Calculated properties

Formula  Space group  System  Functional  Result
Be2F3I  Cm  +1% uniaxial strain along [010]  HSE06+D3  longest center-to-vertex distance in the Be coordination polyhedron 1.570 Å; mean transverse normal strain -0.237 %
BeCuGaSe3  Cc  +1% biaxial strain in the (001) plane  HSE06  longest center-to-vertex distance in the Be coordination polyhedron 2.302 Å; perpendicular strain ε⊥ along the (001) normal -0.543 %
ordered BeHg0.5Zn0.5Te0.5Se1.5  Cm  +0.8% (001) biaxial strain  r²SCAN  longest center-to-vertex distance in the Be coordination polyhedron 2.510 Å; perpendicular strain ε⊥ along the (001) normal -0.722 %